DFT results

* α-cristobalite SiO2(101) with 4.9 single silanols per nm², reaction Zn-O-H* + SiCl4 → Zn-O-SiCl3* + HCl (next cycle's ligand exchange; following O-H* + ZnMe2 → O-ZnMe* + CH4 and then O-ZnMe* + H2O → O-Zn(OH)* + CH4; the grafted Zn is bonded to one O and one OH of the surface), 1.63 nm² cell: HSE06-D3(BJ)//r2SCAN+rVV10 calculated initial band gap E_g of the thin slab with its surface states 6.74 eV, position of the slab's highest filled level on the vacuum scale prior to the reaction step -8.38 eV, E_LUMO − E_vac of the slab before reaction -1.64 eV